| Formula | System | Theory | Remark | Result |
|---|---|---|---|---|
| O at the coincidence interface of Ru(0001) with β-Si3N4(0001) | substituting for Ru 0.2 Å from the interface plane, one solute atom per 1.58 nm², matched at 25:3 surface cells, rotated by 30°, Si3N4 strained by 2.6% and 2.6% | r²SCAN | not checked against measurements; an idealized interface, with no sites tried inside the Si3N4; the solute relaxes over 1 Å off that site | segregation energy from an interstitial site in bulk Ru (negative if bound) -3.13 eV |
| wurtzite Al0.75Sc0.25N with Y on 8.33% of the cation sites | (0001) film at -3% biaxial strain, one quasi-random Al32Sc12Y4N48 cell | GGA-PBEsol | not checked against measurements | static permittivity perpendicular to c (at fixed strain) 10.06; static permittivity along c (at fixed strain) 12.45 |
| amorphous InGaZnO4 | Zn atom (with a share of the trapped electrons; neighbours O at 2.03, 2.03 and 2.30 Å; nearest metal Ga at 2.55 Å; 5.51 Å from the defect) at interstitial H (charge -1; as a hydroxyl; nearest metals Zn at 2.5 Å, Zn at 2.5 Å, Ga at 2.7 Å, In at 2.9 Å and Ga at 3.0 Å) | LAK on r2SCAN geometries | such values missed their lab check; a learned potential made the glass; it may ionize in a larger cell; metals trap two of the electrons, and in HSE06 such forms are almost never as stable as charge +1; the sign means little, as η is near 1 | quadrupole coupling C_Q of ⁶⁷Zn -18.7 MHz; field-gradient asymmetry η 0.91 |
| cubic SiC (3C, F-43m) doped with 7.6×10²⁰ cm⁻³ Bi (1.56% of the C sites) | periodic array of neutral dopants, at the undoped r2SCAN lattice, no spin-orbit coupling | r²SCAN | not checked against measurements | Fermi level above the conduction band edge (undoped host with as many electrons in jellium) 0.422 eV |
| Si–N bond rupture upon HCl attack on the silicon nitride model compound SiF3-NHSiH3 in aqueous media | 3 further explicit waters, etchant at 1 mol/L, its parts already together, an alternative to the lowest path found, associative path | ωB97M-V/C-PCM//B3LYP-D4 | this method missed its lab check; ωB97M-V's Si-N barriers are far below those from measured etch rates | Gibbs energy barrier at 25 °C (largest rise from the reactants or any minimum reached first) 76.3 kJ/mol |
| interstitial hydrogen in amorphous indium gallium oxide (In:Ga = 2:1) | charge +1, as a hydroxyl whose O is bonded to In at 2.13 Å, In at 2.16 Å, with the next O 1.84 Å from H | r²SCAN | a learned potential made the glass; this method's wavenumbers just missed their lab check | harmonic O-H stretch wavenumber 3322 cm-1; O-H bond length 0.985 Å; Bader charge of H 0.59 e |
| amorphous In-Ga-Zn oxide (In:Ga:Zn = 3:1:2) | O atom (bonded to 1 In, 1 Ga and 2 Zn; 3.90 Å from the defect) at an O vacancy holding one H (charge +1; as H on metal; the missing O was bonded to 2 In, 1 Ga and 1 Zn; nearest metals Zn at 1.8 Å, In at 2.0 Å, In at 2.1 Å, Ga at 2.8 Å and Ga at 3.5 Å) | LAK on r2SCAN geometries | such values missed their lab check; a learned potential made the glass | quadrupole coupling C_Q of ¹⁷O -2.45 MHz |
| a-SiO2 terminated by OH at an areal density of 4.1 nm⁻² | band of the Si-O stretch of O bonded to Hf and Si (the lower in wavenumber of 2 such; one mode per cell) at the reacting site after the step O-H* + O-Hf(C5H5)(NMe2)2* → (O)2Hf(C5H5)(NMe2)* + HNMe2 (earlier: HfCp(NMe2)3 binds at O-H and loses NMe2 as HNMe2), 1.5 nm² cell | GGA-PBEsol | one small patch, and a learned potential made the glass; the product may have lower forms | mean length of the stretching bonds 1.632 Å |